{"formula": "BiCoTi", "sg": "F-43m, No. 216", "xc": "r²SCAN", "remark": "without LO-TO splitting", "top zone-centre optical mode [cm-1]": 239}
{"formula": "C15 YIr2", "sg": "Fd-3m", "xc": "MACE-MPA-0 (machine-learned potential)", "remark": "without LO-TO splitting", "top zone-centre optical mode [cm-1]": 219}